Computed values

With r2SCAN-L, we obtain for a neutral H interstitial in MgFePO5 (P1) (32-atom cell, μi = μi(pure element)) (remark: doubtful: it includes the strain energy of another functional's geometry) a defect formation energy of -0.41 eV.
Calculations on a substitutional Ga impurity at the Si site (6-fold site) in Ti2MoC2Si (P3m1) (on 1 of 8 sublattice sites) with DFT (r2SCAN) yield an a of 3.058 angstrom, a c of 17.77 angstrom and a relative variation of the volume per atom of 0.443 %.
Calculations on the (100) surface of ScPd7Ge2 (I4/mmm) (8.0 Å film) with r2SCAN+SOC yield a theoretical band gap of 0.00 eV.
With hybrid DFT (HSE06), we obtain for a neutral missing In atom (next to 9 In and 3 Sn) in In5Sn (R32) (24-atom simulation cell) (remark: doubtful) a density of states N(E) averaged over approximately EF ± 0.4 eV of 0.489 states/eV per atom.
With DFT (PBEsol), we obtain for a (110)-oriented surface of ScRh4 (I4/m) (8.6 Å thick layer) a density of states N(E) averaged over approximately EF ± 0.2 eV of 1.563 states/eV per atom.
Calculations on Sn2GeSiO8 (Imm2) with MACE-MPA-0+D3(BJ) (machine-learned potential) yield a B0 of 205 GPa.
With hybrid DFT (HSE06), we obtain for Ba3SiCl2 (Immm) a theoretical maximum gap around the Fermi energy of 0.201 eV and a theoretical HOMO-LUMO gap of 0.201 eV.
With DFT (r2SCAN), we obtain for the (010) surface of LaCoAl (C2/m) (4.4 Å film) a vacuum work function of 2.10 eV.
Calculations on a (100)-oriented surface of AuCuZn2 (Pmmn) (4.4 Å thick layer) with DFT (PBEsol) (remark: doubtful) yield a density of states N(E) averaged over approximately EF ± 0.2 eV of 0.301 states/eV per atom.
Calculations on a substitutional Y impurity at the La site (next to 3 As and 3 Se) in La8As4PSe3 (R-3m) (on 1 of 16 sublattice sites) with AM05 yield a density of states N(E) averaged over approximately EF ± 0.4 eV of 0.353 states/eV per atom.
With DFT (LDA), we obtain for a nanosheet of MnC2O6 (R-3) (number of layers: 1) an electron affinity χ of 6.51 eV.
With EV93, we obtain for a substitutional Bi impurity at the Y site (site 2 of 2) in Y3SnTe2 (C2/m) (on 1 of 15 sublattice sites) a density of states N(E) averaged over approximately EF ± 0.4 eV of 0.349 states/eV per atom.
With DFT (LDA), we obtain for a substitutional C impurity at the O site (4-fold site) in Ca5Ir3O12 (P-62m) (on 1 of 24 sublattice sites) (remark: doubtful: it includes the strain energy of another functional's geometry) a substitutional energy of 4.99 eV.
With rVV10, we obtain for a neutral missing Te atom in Pt3S4Te2 (C2/m) (27-atom simulation cell) a density of states N(E) averaged over approximately EF ± 0.4 eV of 0.320 states/eV per atom.
Calculations on Ti2FePtN (Cmmm) with DFT (PBEsol) (remark: doubtful: it relaxed to a cell whose proportions differ from the given one's by over 8%) yield a total magnetic moment per atom of 0.18 Bohr magnetons per atom.
Calculations on a (100)-oriented surface of LaFeIrSi2 (I-4m2) (8.1 Å thick layer) with hybrid DFT (HSE06) yield a density of states N(E) averaged over approximately EF ± 0.2 eV of 0.238 states/eV per atom, a degree of spin polarisation around EF of 20.16 % and a highest spin moment of any atom of 2.859 μB.
With hybrid DFT (HSE06), we obtain for Cd3Zn4SSe6 (Cm) a theoretical maximum gap around the Fermi energy of 1.892 eV and a theoretical HOMO-LUMO gap of 1.892 eV.
Calculations on a substitutional In impurity at the Fe site in cubic perovskite SrFeO3 (on 1 of 7 sublattice sites) with DFT (r2SCAN) yield a density of states N(E) averaged over approximately EF ± 0.4 eV of 0.103 states/eV per atom, a degree of spin polarisation around EF of 54.10 %, a net spin magnetic moment per cell of 23 μB and a highest spin moment of any atom of 3.164 μB.
Calculations on a (110)-oriented surface of Sc5PdGa4 (P4/mmm) (9.4 Å thick layer) with DFT (r2SCAN) yield an average nearest-neighbor distance of 2.833 angstrom, a separation of the film's two opposite outermost atomic planes of 7.327 angstrom and a minimum nearest-neighbour distance of 2.634 angstrom.
Calculations on a neutral Al vacancy (12-fold site) in Ti2Co3Al3 (P4mm) (32-atom cell) with DFT (PBEsol) yield a density of states N(E) averaged over approximately EF ± 0.4 eV of 0.699 states/eV per atom.
Calculations on a (001)-oriented surface of Na3Ca2TaO6 (Fddd) (9.8 Å thick layer) with DFT (PBEsol) yield a surface energy γ of 1.01 J m-2.
With PET-OMat-S (machine-learned potential), we obtain for a (001)-oriented surface of MnSbTe (P21/c) (5.9 Å thick layer) a surface energy γ of 0.33 J m-2.
With hybrid DFT (HSE06), we obtain for a neutral N interstitial in Ti3InN (Cmmm) (30-atom simulation cell) a density of states N(E) averaged over approximately EF ± 0.4 eV of 0.482 states/eV per atom.
Calculations on a substitutional As impurity at the N site (2-fold site) in CaN6 (Fddd) (on 1 of 36 sublattice sites) with r2SCAN+rVV10 yield a theoretical maximum gap around the Fermi energy of 2.435 eV and a theoretical HOMO-LUMO gap of 2.435 eV.
With r2SCAN+SOC, we obtain for SrPtGa3 (Cmcm) a density of states N(E) averaged over approximately EF ± 0.2 eV of 0.286 states/eV per atom.
Calculations on TaNbW4Mo10 (P4/mmm) with DFT (PBEsol) yield a density of states N(E) averaged over approximately EF ± 0.4 eV of 0.490 states/eV per atom, a Voigt–Reuss–Hill shear modulus of 137.9 GPa, a Young's modulus (Voigt–Reuss–Hill average) of 356.2 GPa, a highest zone-center phonon frequency of the computed cell of 281.3 1/cm, a mixing energy relative to NbW2Mo5 and TaW2Mo5 in the I4/mmm structure of -0.221 meV atom⁻¹ and a Poisson's ratio from the Hill-averaged bulk and shear moduli of 0.291.
Calculations on a thin (100)-oriented layer of Fe3Ir8 (thickness ≈ 8 Å, indexed as {510} in the underlying cubic cell, Pt substituted for the outermost Ir) with hybrid DFT (HSE06) yield a theoretical band gap of 0.00 eV.
With PET-OMat-S (machine-learned potential), we obtain for Co4Al5Si (C2/m) (remark: without LO-TO splitting) an ω_max(Γ) of 412 1/cm.
With hybrid DFT (HSE06), we obtain for In2GaAs2Sb (P-3m1) a density of states N(E) averaged over approximately EF ± 0.4 eV of 0.383 states/eV per atom.
Calculations on CoPt2 (P-62m) with DFT (r2SCAN) yield a total magnetic moment per atom of 0.97 Bohr magnetons per atom.
Calculations on Zr6CN2 (P-31m) with DFT (r2SCAN) yield a density of states N(E) averaged over approximately EF ± 0.2 eV of 0.925 states/eV per atom.
Calculations on a substitutional Ca impurity at the Pd site in δ-Pd2Al3 (P-3m1) (on 1 of 18 sublattice sites) with MACE-MPA-0 (machine-learned potential) yield a substitutional energy of 3.32 eV.